We ran DFT-r2SCAN on an O atom (bonded to 3 Ga; 2.55 Å from the defect) at interstitial H (charge +1; as a hydroxyl; nearest metals Zn at 2.2 Å, Ga at 2.4 Å, Zn at 2.6 Å, Zn at 2.7 Å and In at 2.7 Å) in amorphous phase of InGaZnO4 (270 K/ps quench) (remark: such values missed their lab check; a learned potential made the glass) and found that its C_Q(¹⁷O) is 4.27 MHz and its quadrupolar asymmetry parameter ηQ is 0.76. We ran HSE06 on r2SCAN geometries on an O atom (bonded to 3 Ga; 2.46 Å from the defect) at interstitial H (charge +1; as a hydroxyl; nearest metals Ga at 2.4 Å, Zn at 2.5 Å, Ga at 2.9 Å, In at 3.0 Å and In at 3.0 Å) in amorphous In-Ga-Zn-O (In:Ga:Zn = 1:3:2) (remark: such values missed their lab check; a learned potential made the glass) and found that its C_Q(¹⁷O) is 4.81 MHz. We ran LAK on r2SCAN geometries on an O atom (bonded to 3 In and 1 Zn at 1.93 to 2.21 Å) in amorphous In-Ga-Zn-O (In:Ga:Zn = 3:1:2) (defect-free quenched configuration #3) (remark: such values missed their lab check; a learned potential made the glass) and found that its C_Q(¹⁷O) is 2.25 MHz. We ran LAK on r2SCAN geometries on an O atom (bonded to 4 Zn; 2.72 Å from the defect) at interstitial H (charge +1; as a hydroxyl; nearest metals Zn at 2.3 Å, Zn at 2.4 Å, Zn at 2.5 Å, Zn at 2.6 Å and In at 2.7 Å) in amorphous In-Ga-Zn oxide (In:Ga:Zn = 1:1:4) (remark: such values missed their lab check; a learned potential made the glass) and found that its C_Q(¹⁷O) is 1.72 MHz. We ran LAK on r2SCAN geometries on an O atom (bonded to 2 In, 1 Ga and 1 Zn; 2.57 Å from the defect) at an O vacancy holding one H (charge -1; as H on metal; the missing O was bonded to 1 Ga and 2 Zn; nearest metals In at 1.6 Å, In at 1.8 Å, Zn at 1.9 Å, Zn at 3.5 Å and In at 3.6 Å) in amorphous In-Ga-Zn-O (In:Ga:Zn = 5:1:3) (remark: such values missed their lab check; a learned potential made the glass; it may ionize in a larger cell; metals trap two of the electrons, and in HSE06 such forms are almost never as stable as charge +1) and found that its C_Q(¹⁷O) is 2.22 MHz. When an O atom (bonded to 2 In and 1 Ga; to 3 In and 1 Ga without the defect; 2.07 Å from the defect) at an O vacancy (charge +2; the missing O was bonded to 4 In; nearest metals In at 2.1 Å, In at 2.2 Å, In at 2.5 Å, In at 2.7 Å and Ga at 3.7 Å) in amorphous indium-gallium oxide (1:1 In:Ga) is calculated with DFT-r2SCAN (remark: such values missed their lab check; a learned potential made the glass), the C_Q(¹⁷O) is 4.83 MHz and the quadrupolar asymmetry parameter ηQ is 0.26.